{"formula": "amorphous InGaZnO4 with a low mass density of 5.24 g cm⁻³", "case": "O atom (bonded to 2 Ga and 1 Zn; 3.34 Å from the defect) at interstitial H (charge +1; as a hydroxyl; nearest metals In at 2.4 Å, In at 2.6 Å, Ga at 2.9 Å, Ga at 3.0 Å and Zn at 3.2 Å)", "xc": "LAK on r2SCAN geometries", "remark": "such values missed their lab check; a learned potential made the glass", "electric quadrupole coupling constant C_Q of the O-17 nucleus [MHz]": -4.57}